First-principles data

DFT-PBEsol predicts that BeSiBiSb (No. 9) (remark: doubtful: the gap is so narrow that the bands may be inverted) has an effective mass of electrons of 0.29 mₑ.
DFT-PBEsol predicts that Ba2CaCdC4O12 (No. 6) has an effective mass of electrons of 0.97 mₑ.